r2SCAN gives an In atom (with a share of the trapped electrons; neighbours O at 2.13, 2.15, 2.19 and 2.33 Å; nearest metal Ga at 2.73 Å; 4.96 Å from the defect) at an O vacancy holding one H (charge -1; as H on metal; the missing O was bonded to 3 Ga; nearest metals Ga at 1.9 Å, Ga at 2.4 Å, Ga at 2.5 Å, Ga at 2.7 Å and Zn at 3.4 Å) in amorphous InGaZnO₄ cooled from the melt at 3 K/ps (remark: a learned potential made the glass; it may ionize in a larger cell; metals trap two of the electrons, and in HSE06 such forms are almost never as stable as charge +1) a gain of s electrons in the atom's sphere (relative to the same atom without the defect) of 0.10.